DFT results

SnSi₅C₆ (space group P3m1), biaxial ε∥ = -1.2%, (0001) plane by GFN1-xTB (tight binding) => electron effective mass m* 0.87 m_e
Al₂GaN₂As (space group P2₁) by WC => electron effective mass m* 0.18 m_e
aluminium niobate (space group P4̄m2) by r2SCAN (remark: doubtful) => electron effective mass m* 0.75 m_e
Pb2LaTaO6 (space group C2/m) by PBE => electron effective mass m* 0.37 m_e